First-principles data

## RhCoHf₂ (space group P4/mmm)
DFT-r2SCAN results
(ρλ)_max (worst transport axis): 12.9 ×10⁻¹⁶ Ω m²
spin polarization of the current: 30 %

## AlNi₄Mg₃ (space group P4/mmm)
DFT-r2SCAN results
average partial charge on magnesium by Bader partitioning: 1.56 e
average partial charge on nickel by Bader partitioning: -1.63 e
average partial charge on aluminum by Bader partitioning: 1.85 e